{"formula": "amorphous-phase InGaZnO4", "case": "Ga atom (bonded to 6 O; to 5 O without the defect; 2.60 Å from the defect) at interstitial H (charge -1; as a hydroxyl; nearest metals Zn at 2.2 Å, Ga at 2.2 Å, Ga at 2.6 Å, Zn at 2.8 Å and In at 3.1 Å)", "xc": "DFT-r2SCAN", "remark": "not checked against measurements; a learned potential made the glass; metals trap two of the electrons, and in HSE06 such forms are almost never as stable as charge +1; includes a lasting rearrangement of the glass; without the cell's charged background, about 0.2 eV higher per unit of positive charge; with the core hole its sign may differ", "initial-state Ga 1s core-level binding energy shift relative to the Ga average in the defect-free film [eV]": -0.05, "Ga 1s binding energy shift in the initial-state approximation, relative to the same atom without the defect [eV]": -0.53}
{"formula": "amorphous-phase Ga2O3", "case": "Ga atom (bonded to 5 O; 2.40 Å from the defect) at an O vacancy holding one H (charge +1; as H on metal; the missing O was bonded to 3 Ga; nearest metals Ga at 1.8 Å, Ga at 1.9 Å, Ga at 2.4 Å, Ga at 3.3 Å and Ga at 3.6 Å)", "xc": "DFT-r2SCAN", "remark": "not checked against measurements; a learned potential made the glass; without the cell's charged background, about 0.2 eV higher per unit of positive charge; with the core hole its sign may differ", "initial-state Ga 1s core-level binding energy shift relative to the Ga average in the defect-free film [eV]": 0.26, "Ga 1s binding energy shift in the initial-state approximation, relative to the same atom without the defect [eV]": 0.44}